Simulation summary

With HSE06, we obtain for an atomically thin sheet of GeTe (space group R-3m) (2 layers thick) an EA of 3.85 eV. In experiments on GeTe (R3m), the electron affinity is 4.2 eV (2e+20 carriers per cm³, from Al-Al2O3-GeTe junction, tunnelling).
Calculations on the (110) surface of Pd3Zn2O8 (space group C2/m) (10.0 Å thick film) with HSE06 yield an EA of 5.77 eV.